Computed values

| Compound | Case | Theory | Remark | Result |
|---|---|---|---|---|
| amorphous HfO$_2$ surface bearing 6.7 OH groups per nm² | reaction HfCl4 → HfCl3* + Cl* at a full inhibitor layer of 1,2-ethanedithiol (bound by ethanedithiol + OH* → C2H5S2* + H2O; 3.3 per nm²), less one molecule per cell,, 1.19 nm² cell, gas at 10 Pa | transition-state theory on HSE06-D3(BJ)//r2SCAN+rVV10 | not checked against measurements; from a constrained structure, not a true saddle; one patch of a glass that a learned potential made; the inhibitors move aside, over an unknown barrier; the product can fall back, so it assumes a further step that takes 1 s; the top may be a constrained point on the way into the layer; with estimated vibrations | log10 of the net rate per site in s⁻¹, ignoring competing reactions (150 °C) 0.8; log10 of the net rate per site in s⁻¹, ignoring competing reactions (250 °C) 0.7; log10 of the net rate per site in s⁻¹, ignoring competing reactions (350 °C) -0.4 |
| bare (100) face of TiN | reaction RuO4 → RuO3* + O* at a full inhibitor layer of 2,2,6,6-tetramethyl-3,5-heptanedione (enol) (bound by Hthd → C11H19O2* + ½ H2; 1.7 per nm²), 1.78 nm² cell | r2SCAN+rVV10 | not checked against measurements; its electronic state is in doubt; other bonds change too | reaction energy (from the separated reactants to the adsorbed products) -8.89 eV |